Within PBEsol, the (001) surface of ZrS2 (space group P21/c) (9.3 Å film) is found to have a conduction band minimum below the vacuum level of 4.3 eV.
Within PBEsol, a 2D form of MoWTe3Se is found to have an alloy formation energy referenced to the corresponding WMoSe4 and WMoTe4 sheets of 13.01 meV/atom.